DFT results

| Crystal | Symmetry | Theory | Formation enthalpy [eV per atom] |
|---|---|---|---|
| CsInSb4 | C2 | DFT-r2SCAN | -0.3 |